Within r2SCAN, O$_{20}$Sn$_{7}$Ti$_{3}$ in Cmmm, no. 65 is found to have a number of 3d electrons per titanium atom in filled states of 1.9, a titanium 3d band centre (filled states only, valence band top at zero) of -3.39 eV, a number of 5s electrons per tin atom in filled states of 0.6, a tin 5s band centre (filled states only, valence band top at zero) of -6.72 eV, a number of 5p electrons per tin atom in filled states of 0.8 and a tin 5p band centre (filled states only, valence band top at zero) of -4.14 eV.